DFT results

| Compound | Symmetry | Functional | Calculated band gap [eV] |
|---|---|---|---|
| Na2SbO3F | I4mm | HISS | 4.40 |